{"formula": "reaction Ru(C6H6)(chd)(g) + 31 O3(g) → Ru(s) + 12 CO2(g) + 31 O2(g) + 7 H2O(g)", "case": "chd: 1,3-cyclohexadiene", "xc": "r²SCAN+rVV10//rev-vdW-DF2", "remark": "this method missed its lab check, putting depositions too far uphill", "electronic reaction energy [eV]": -120.48, "reaction free energy with each gas at 1 bar (200 °C) [eV]": -132.47, "reaction free energy with each gas at 1 bar (300 °C) [eV]": -135.10, "reaction free energy with each gas at 1 bar (400 °C) [eV]": -137.65}
{"formula": "reaction Ir(MeCp)(cod)(g) + 37/2 H2(g) → Ir(s) + 14 CH4(g)", "case": "cod: 1,5-cyclooctadiene", "xc": "r²SCAN+rVV10//rev-vdW-DF2", "remark": "this method missed its lab check, putting depositions too far uphill", "electronic reaction energy [eV]": -16.59, "reaction free energy with each gas at 1 bar (200 °C) [eV]": -11.88, "reaction free energy with each gas at 1 bar (300 °C) [eV]": -11.45, "reaction free energy with each gas at 1 bar (400 °C) [eV]": -10.95}
{"formula": "the reaction Ti(N(CH3)2)3Cp(g) + Si2H6(g) → TiSi2(s) + 3 CH3NCH2(g) + 5/2 C2H4(g) + 2 H2(g)", "xc": "optB88-vdW//rev-vdW-DF2", "remark": "this method missed its lab check, putting depositions too far uphill", "electronic reaction energy [eV]": 4.07, "reaction free energy with each gas at 1 bar (200 °C) [eV]": -0.04, "reaction free energy with each gas at 1 bar (300 °C) [eV]": -0.83, "reaction free energy with each gas at 1 bar (400 °C) [eV]": -1.62}
{"formula": "reaction 3 Ir(CH2CHCH2)3(g) + 5/2 Si2H6(g) → Ir3Si5(s) + 9 CH3CHCH2(g) + 3 H2(g)", "xc": "RPBE//rev-vdW-DF2", "remark": "this method missed its lab check, putting depositions too far uphill", "electronic reaction energy [eV]": -13.05, "reaction free energy with each gas at 1 bar (200 °C) [eV]": -17.50, "reaction free energy with each gas at 1 bar (300 °C) [eV]": -18.49, "reaction free energy with each gas at 1 bar (400 °C) [eV]": -19.47}
{"formula": "reaction of MoO2I2 gas with 3 HCOOH gas to form solid molybdenum, 3 CO2(g), 2 H2O(g) and 2 HI(g)", "xc": "RPBE//rev-vdW-DF2", "remark": "this method missed its lab check, putting depositions too far uphill", "electronic reaction energy [eV]": 0.47, "reaction free energy with each gas at 1 bar (200 °C) [eV]": -1.51, "reaction free energy with each gas at 1 bar (300 °C) [eV]": -1.87, "reaction free energy with each gas at 1 bar (400 °C) [eV]": -2.23}
{"formula": "reaction Ru(EtCp)2(g) + 1/3 Si3H8(g) → RuSi(s) + 2 cyclo[C(CHCH3)CHCHCHCH](g) + 7/3 H2(g)", "xc": "rev-vdW-DF2", "remark": "this method missed its lab check, putting depositions too far uphill", "electronic reaction energy [eV]": 0.99, "reaction free energy with each gas at 1 bar (200 °C) [eV]": -1.43, "reaction free energy with each gas at 1 bar (300 °C) [eV]": -1.86, "reaction free energy with each gas at 1 bar (400 °C) [eV]": -2.29}
{"formula": "reaction 13/3 [Al(CH3)2Cl]2(g) + TiI4(g) → Al3Ti(s) + 13/3 Al(CH3)Cl2(g) + 4/3 AlI3(g) + 13 CH3(g)", "xc": "r²SCAN+rVV10//rev-vdW-DF2", "remark": "this method missed its lab check, putting depositions too far uphill", "electronic reaction energy [eV]": 27.29, "reaction free energy with each gas at 1 bar (200 °C) [eV]": 16.47, "reaction free energy with each gas at 1 bar (300 °C) [eV]": 14.52, "reaction free energy with each gas at 1 bar (400 °C) [eV]": 12.60}
{"formula": "reaction TaBr5(g) + 7 SiH2Cl2(g) → TaSi2(s) + 5/2 SiHCl3(g) + 5/2 SiH2Br2(g) + 13/2 HCl(g)", "xc": "rev-vdW-DF2", "remark": "this method missed its lab check, putting depositions too far uphill", "electronic reaction energy [eV]": 3.41, "reaction free energy with each gas at 1 bar (200 °C) [eV]": 1.36, "reaction free energy with each gas at 1 bar (300 °C) [eV]": 0.96, "reaction free energy with each gas at 1 bar (400 °C) [eV]": 0.56}
{"formula": "reaction 2 Ru(acac)3(g) + 21/2 [AlH(CH3)2]2(g) → Ru2Al3(s) + 4 AlH2(acac)(g) + 14 Al(CH3)3(g) + 2 Hacac(g) + 11/2 H2(g)", "case": "Hacac: acetylacetone (enol), acac: acetylacetonate", "xc": "r²SCAN+rVV10//rev-vdW-DF2", "remark": "this method missed its lab check, putting depositions too far uphill", "electronic reaction energy [eV]": -2.15, "reaction free energy with each gas at 1 bar (200 °C) [eV]": -12.61, "reaction free energy with each gas at 1 bar (300 °C) [eV]": -14.61, "reaction free energy with each gas at 1 bar (400 °C) [eV]": -16.60}
{"formula": "the reaction Ti(N(CH3)2)4(g) + Al(C2H5)3(g) → TiAl(s) + 2 HN(CH3)2(g) + 2 CH3NCH2(g) + 3 C2H4(g) + 3/2 H2(g)", "xc": "optB88-vdW//rev-vdW-DF2", "remark": "this method missed its lab check, putting depositions too far uphill", "electronic reaction energy [eV]": 6.31, "reaction free energy with each gas at 1 bar (200 °C) [eV]": 1.50, "reaction free energy with each gas at 1 bar (300 °C) [eV]": 0.62, "reaction free energy with each gas at 1 bar (400 °C) [eV]": -0.25}
{"formula": "Mo(C6H6)2(g) + Si2H6(g) → MoSi2(s) + 2 C6H6(g) + 3 H2(g)", "xc": "RPBE//rev-vdW-DF2", "remark": "this method missed its lab check, putting depositions too far uphill", "electronic reaction energy [eV]": -3.37, "reaction free energy with each gas at 1 bar (200 °C) [eV]": -5.09, "reaction free energy with each gas at 1 bar (300 °C) [eV]": -5.43, "reaction free energy with each gas at 1 bar (400 °C) [eV]": -5.76}
{"formula": "reaction Pt(CH3)2(cod)(g) + 2 SiH3Cl(g) → PtSi(s) + SiCl2(g) + 4 C2H2(g) + 5 H2(g) + 2 CH3(g)", "case": "cod: 1,5-cyclooctadiene", "xc": "rev-vdW-DF2", "remark": "this method missed its lab check, putting depositions too far uphill", "electronic reaction energy [eV]": 12.83, "reaction free energy with each gas at 1 bar (200 °C) [eV]": 5.21, "reaction free energy with each gas at 1 bar (300 °C) [eV]": 3.87, "reaction free energy with each gas at 1 bar (400 °C) [eV]": 2.51}
{"formula": "reaction [RuF5]2(g) + 14 SiH2Cl2(g) → Ru2Si3(s) + 5 SiCl2F2(g) + 6 SiHCl3(g) + 11 H2(g)", "xc": "r²SCAN+rVV10//rev-vdW-DF2", "remark": "this method missed its lab check, putting depositions too far uphill", "electronic reaction energy [eV]": -23.61, "reaction free energy with each gas at 1 bar (200 °C) [eV]": -27.07, "reaction free energy with each gas at 1 bar (300 °C) [eV]": -27.70, "reaction free energy with each gas at 1 bar (400 °C) [eV]": -28.34}
{"formula": "balanced reaction RhF6(g) + 3 HCHO(g) ⟶ Rh(s) + 6 HF(g) + 3 CO(g)", "xc": "RPBE//rev-vdW-DF2", "remark": "this method missed its lab check, putting depositions too far uphill", "electronic reaction energy [eV]": -6.30, "reaction free energy with each gas at 1 bar (200 °C) [eV]": -9.80, "reaction free energy with each gas at 1 bar (300 °C) [eV]": -10.50, "reaction free energy with each gas at 1 bar (400 °C) [eV]": -11.20}
{"formula": "reaction 2 Al(CH3CH(CH2)CH3)3(g) + Cu(acac)2(g) → CuAl2(s) + 2 Hacac(g) + 6 CH3C(CH2)CH3(g) + 2 H2(g)", "case": "Hacac: acetylacetone (enol), acac: acetylacetonate", "xc": "RPBE//rev-vdW-DF2", "remark": "this method missed its lab check, putting depositions too far uphill", "electronic reaction energy [eV]": 1.11, "reaction free energy with each gas at 1 bar (200 °C) [eV]": -4.70, "reaction free energy with each gas at 1 bar (300 °C) [eV]": -5.76, "reaction free energy with each gas at 1 bar (400 °C) [eV]": -6.81}
{"formula": "reaction CoCp(CO)2(g) + 4 SiH3Cl(g) → CoSi2(s) + 2 SiCl2(g) + 5/2 C2H2(g) + 2 CO(g) + 6 H2(g)", "xc": "r²SCAN+rVV10//rev-vdW-DF2", "remark": "this method missed its lab check, putting depositions too far uphill", "electronic reaction energy [eV]": 8.90, "reaction free energy with each gas at 1 bar (200 °C) [eV]": 3.51, "reaction free energy with each gas at 1 bar (300 °C) [eV]": 2.51, "reaction free energy with each gas at 1 bar (400 °C) [eV]": 1.51}